Zr at the coincidence interface of Rh(111) with Ti-terminated TiN(111), one solute atom per 1.00 nm², matched at 16:13 surface cells, rotated by 13.9°, TiN strained by -0.4% and -0.4% by r2SCAN (remark: not checked against measurements; an idealized interface, with no sites tried inside the TiN; the conductor would break within itself first) => free-surface segregation energy of a solute from a substitutional site in bulk Rh to the Rh fracture surface (negative if bound) -0.31 eV
interfacial Ru in the Rh(111)/Ta-TaN(0001) coincidence interface (Ta-terminated TaN, WC structure type), one solute per 1.00 nm² of interface, lattice-matched at 16:13 surface cells with a 13.9° twist, mismatch strain of 1.5% and 1.5% taken up by TaN by r2SCAN (remark: not checked against measurements; an idealized interface, with no sites tried inside the TaN; the host has moments that may be an artifact; the conductor would break within itself first) => free-surface segregation energy of a solute from a substitutional site in bulk Rh to the Rh fracture surface (negative if bound) -0.11 eV